Calculated properties

r2SCAN on a learned potential's geometries run on single S atom inserted into amorphous Ti35Si22N43, averaged over the simulated samples (remark: a learned potential made the glass; too high, as those sites weren't relaxed in DFT) finished: median ΔE_site of the other sites above the global-minimum site = 3.47 eV